First-principles data

Q: What does PBE0-D3(BJ) give for the gas-phase reaction TiCl4(AsH3) → TiCl4 + AsH3?
A: The d_reactant(Ti-As), leaving ligand is 2.856 Å, the total Mayer-Wiberg bond order to the leaving ligand is 0.31, the relaxed force constant of the cleaved bond, before cleavage is 25 N/m, the q_Bader(leaving ligand) in the reactant is 0.12 e and the De to unrelaxed fragments is 50 kJ mol⁻¹.